{"compound": "zincblende ZnTe", "system": "chlorine at the tellurium position adjacent to an interstitial hydrogen atom, lowest formation energy configuration for each q", "method": "DD-r2SCAN", "remark": "the pair may not be bound; not checked against measurements", "(0/2+) charge transition level above the VBM [eV]": 0.43, "pressure derivative of the (+2/0) level position above the valence-band maximum [meV/GPa]": -94, "pressure coefficient of EC − ε(+2/0) [meV/GPa]": 200}
{"compound": "B-Nb2O5", "space_group": "C2/c", "system": "Rh on Nb's site", "method": "DD-RSH-CAM", "remark": "less sure for a partly filled d or f shell", "(+/2+) charge transition level above the VBM [eV]": 1.46, "(+/2+) charge transition level below the CBM [eV]": 3.35, "(2−/−) charge transition level above the VBM [eV]": 2.42, "(2−/−) charge transition level below the CBM [eV]": 2.39}
{"compound": "AlIn3As4", "space_group": "P-43m", "system": "platinum at the indium position, chemically ordered alloy", "method": "r2SCAN+rVV10 with HSE06 band edges", "remark": "spin-orbit coupling matters here, and is left out; less sure for a partly filled d or f shell; a charge may not be stable", "(+/2+) charge transition level above the VBM [eV]": 0.01, "(+/2+) charge transition level below the CBM [eV]": 1.02}
{"compound": "P_Se in free-standing monolayer 2H-WSe2 under 2% biaxial compressive strain", "method": "r2SCAN+rVV10", "remark": "depends on the cell's size; a carrier spreads over the cell; such values missed their lab check", "(−/0) charge transition level above the VBM [eV]": 0.44, "(−/0) charge transition level below the CBM [eV]": 1.32, "(0/-1) charge transition level relative to the vacuum level [eV]": -4.82}
{"compound": "4H-SiC", "space_group": "P6_3mc", "system": "arsenic at the silicon position adjacent to an interstitial hydrogen atom, at the h site of Si, total magnetic moment 0 μ_B for q = +2 and 1 μ_B for q = +1, metastable configuration for q = +1", "method": "r2SCAN", "remark": "one charge is never the lowest (negative U); the pair isn't bound at some charges; this method missed its lab check", "(+/2+) charge transition level above the VBM [eV]": 1.57, "(+/2+) charge transition level below the CBM [eV]": 1.04}
{"compound": "ceria (CeO2)", "space_group": "Fm-3m", "system": "rhodium at the cerium position", "method": "DD-RSH-CAM", "remark": "less sure for a partly filled d or f shell; r2SCAN misplaces the host's 4f levels; an unsure finite-size correction", "(6+/7+) charge transition level above the VBM [eV]": 0.95, "(6+/7+) charge transition level below the CBM [eV]": 4.19}
{"compound": "hexagonal La2O3", "system": "carbon at the oxygen position, net magnetization 0 μB (q = +4), 1 μB (q = +3), metastable geometry for q = +3", "method": "r2SCAN", "remark": "it has rearranged away from the named sites; one charge is never the lowest (negative U); this method missed its lab check", "(3+/4+) charge transition level above the VBM [eV]": 2.69, "(3+/4+) charge transition level below the CBM [eV]": 1.54}
{"compound": "intralayer Mn interstitial in free-standing monolayer 2H-MoSe2", "method": "rev-vdW-DF2", "remark": "the same atoms are lower as another defect; its spin or shape changed in this method; such values missed their lab check", "(−/0) charge transition level above the VBM [eV]": 1.62, "(−/0) charge transition level below the CBM [eV]": -0.12, "(0/-1) charge transition level relative to the vacuum level [eV]": -3.92}
{"compound": "HfZrO4", "space_group": "Pc", "system": "Ga on Hf's site next to a vacancy of O, on the O site with 2 Hf + 1 Zr neighbours at a mean 2.11 Å, net spin 1 μB at charge 0 and 0 μB at charge -1", "method": "HSE06", "remark": "one charge is never the lowest (negative U)", "(−/0) charge transition level above the VBM [eV]": 3.34, "(−/0) charge transition level below the CBM [eV]": 2.28}
{"compound": "AlGaSb2", "space_group": "P-4m2", "system": "interstitial magnesium atom, chemically ordered alloy", "method": "DD-RSH-CAM", "remark": "a lower state may be missing; the guest may have taken a host atom's site; spin-orbit coupling matters here, and is left out; this method missed its lab check", "(0/2+) charge transition level above the VBM [eV]": 0.52, "(0/2+) charge transition level below the CBM [eV]": 0.64}
{"compound": "beta-Ga2O3", "system": "iridium at the gallium position, Ga site with 6 O ligands, mean bond length 2.00 Å, net spin moment 2 μB when the charge is +2 and 1 μB when it is +1", "method": "r2SCAN", "remark": "this method missed its lab check", "(+/2+) charge transition level above the VBM [eV]": 0.50, "(+/2+) charge transition level below the CBM [eV]": 2.52}
{"compound": "cubic Sc2O3", "space_group": "Ia-3", "system": "Ag on Sc's site, on the 8a site with 6 O neighbours at a mean 2.12 Å", "method": "r2SCAN with HSE06 band edges", "remark": "less sure for a partly filled d or f shell; the host's gap may be too narrow", "(+/2+) charge transition level above the VBM [eV]": 0.91, "(+/2+) charge transition level below the CBM [eV]": 4.78, "(0/+) charge transition level above the VBM [eV]": 1.31, "(0/+) charge transition level below the CBM [eV]": 4.38, "(−/0) charge transition level above the VBM [eV]": 2.12, "(−/0) charge transition level below the CBM [eV]": 3.58}